When amorphous Ni₅₀Zr₅₀ with one nickel atom removed (mean value over the sites sampled) is calculated with r2SCAN (remark: not checked against measurements; a learned potential made the glass; only 2 sites gave a value; sites were chosen for an easy hop of the host's atom), the vacancy migration barrier via a neighboring Ni atom is 0.39 eV.